Calculated properties

DFT-PBEsol gives the band of the Hf-N stretch of NH2 bonded to Hf (mixed with the rock of NH2 bonded to Hf and Si; motion of the slab's own bonds; one mode per cell) at the reacting site after the step N-HfCl3* + NH3 → N-HfCl2(NH2)* + HCl (earlier: HfCl4 binds at N-H and loses Cl as HCl) on β-Si3N4(0001) with 6.0 NH2 and 6.0 NH per nm² (1.5 nm² cell) (remark: the product may have lower forms) a mean length of the stretching bonds of 2.118 Å.
DFT-PBEsol gives the band of the antisymmetric Si-H stretch of SiH3 bonded to Si (2 modes per cell) at the reacting site after the step Si2H6(g) → Si2H5* + H* (at the two atoms of one dimer (bare Si and bare Si)) on otherwise H-covered Si(001)-2×1 (2.4 nm² cell) (remark: the product may have lower forms) a mean length of the stretching bonds of 1.500 Å.
r²SCAN+rVV10 gives the band of the C-C stretch of CH bonded to two C (mixed with the bend of CH bonded to two C; the 3rd highest in wavenumber of 3 such; one mode per cell) at the reacting site after the step aniline → NHPh* + H* (aniline dissociates at a bond to H) on bare Cu(111) (0.9 nm² cell) (remark: the product may have lower forms) a mean length of the stretching bonds of 1.395 Å, a Cartesian force constant between the bond's two atoms (along the bond) of 31.3 eV/Å² and a share of the named motion in the band of 44 %.
rev-vdW-DF2 predicts that the band of the O-H stretch of hydrogen-bonded OH bonded to Si (the lower in wavenumber of 2 such; one mode per cell) at the reacting site after the step O-H* + O-Hf(C5H5)(NMe2)2* → (O)2Hf(C5H5)(NMe2)* + HNMe2 (earlier: HfCp(NMe2)3 binds at O-H and loses NMe2 as HNMe2) on a-SiO<sub>2</sub> (4.1 OH/nm²) (cell covering 1.5 square nanometres) (remark: one small patch, and a learned potential made the glass; the product may have lower forms) has a mean length of the stretching bonds of 1.004 Å.